According to DFT-r2SCAN, In3Ga4Sn [Pmmn, No. 59] has a permittivity at 633 nm (ε1) of -40 and a permittivity at 633 nm (ε2) of 26.

According to DFT-r2SCAN, ScMg3Zn8 [P3m1] has a permittivity at 633 nm (ε1) of -8.8 and a permittivity at 633 nm (ε2) of 28.

According to DFT-r2SCAN, Nb2BN [Cmcm, No. 63] has a permittivity at 633 nm (ε1) of 4.9 and a permittivity at 633 nm (ε2) of 18.

At the r2SCAN+rVV10 level, PtSnTe4 [P2/m, No. 10] shows a permittivity at 633 nm (ε1) of 0.86 and a permittivity at 633 nm (ε2) of 30.

According to DFT-r2SCAN, HfZr5N3 [Cmmm, No. 65] has a permittivity at 633 nm (ε1) of 2.7 and a permittivity at 633 nm (ε2) of 14.

At the DFT-r2SCAN level, Sr2Pd6SiSb [C2/m] shows a permittivity at 633 nm (ε1) of 0.59 and a permittivity at 633 nm (ε2) of 17.

According to r2SCAN+rVV10, Pt2SnTe3 [P-3m1, No. 164] has a permittivity at 633 nm (ε1) of -2.5 and a permittivity at 633 nm (ε2) of 23.

At the DFT-r2SCAN level, CaPt2InSi [P4/nmm] shows a permittivity at 633 nm (ε1) of -11 and a permittivity at 633 nm (ε2) of 15.